Simulation summary

tetragonal lanthanum niobate, Sn$_{Nb}$ defect, site fraction 1/4 by AM05 (remark: doubtful: it includes the strain energy of another functional's geometry) -> ΔE$_{sub}$ 6.47 eV
Hf$_2$TiC$_3$ (I4/mmm, tetragonal), neutral C$_{i}$ defect, 30-atom host supercell, chemical potentials taken from the elemental phases by PBEsol -> defect formation enthalpy ΔH$_f$ 2.68 eV